Compound & Symmetry & Theory & Result \\
\hline
Al8 Y1 Zr3 & P3m1, no. 156 & PBEsol & elastic stiffness constant C$_{33}$ 201.4 GPa; elastic stiffness constant C$_{44}$ 84.27 GPa; Poisson's ratio (Voigt–Reuss–Hill average) 0.187 \\
Sr4Zn & I4/mmm & HSE06 & elastic stiffness constant C$_{33}$ 25.35 GPa; elastic stiffness constant C$_{44}$ 9.54 GPa; Poisson's ratio (Voigt–Reuss–Hill average) 0.244; longitudinal sound velocity v$_{l}$ (polycrystalline) 2.985 km/s; polycrystalline shear wave velocity 1.736 km/s; elastic Debye temperature θ$_{D}$ 160.3 K \\
Hf1 Mg2 Zn3 & P4/mmm, no. 123 & PBEsol & elastic stiffness constant C$_{33}$ 96.04 GPa; elastic stiffness constant C$_{44}$ 71.42 GPa; Poisson's ratio (Voigt–Reuss–Hill average) 0.246; longitudinal sound velocity v$_{l}$ (polycrystalline) 4.393 km/s; polycrystalline shear wave velocity 2.551 km/s; elastic Debye temperature θ$_{D}$ 327.3 K \\
GaSnTe & R-3m & LDA & elastic stiffness constant C$_{33}$ 49.44 GPa; elastic stiffness constant C$_{44}$ 13.01 GPa; Poisson's ratio (Voigt–Reuss–Hill average) 0.296 \\